Task: estimate the DFT-r2SCAN result for germanium incorporated on the aluminum sublattice in wurtzite aluminum nitride (remark: this charge state isn't settled).
Answer: nearest-neighbor Ge-N distance (charge state 0) 2.00 Å, Ge off-site displacement, q = 0 0.05 Å, nearest-neighbor Ge-N distance (charge state -1) 2.02 Å and Ge off-site displacement, q = -1 0.03 Å

Task: estimate the DD-RSH-CAM result for germanium incorporated on the aluminum sublattice in YAl$_{3}$N$_{4}$ [Cm, No. 8] (an ordered alloy, on the 2a site with 4 N neighbours at a mean 1.96 Å).
Answer: nearest-neighbor Ge-N distance (charge state +1) 1.88 Å, Ge off-site displacement, q = +1 0.01 Å, nearest-neighbor Ge-N distance (charge state -1) 1.95 Å and Ge off-site displacement, q = -1 0.20 Å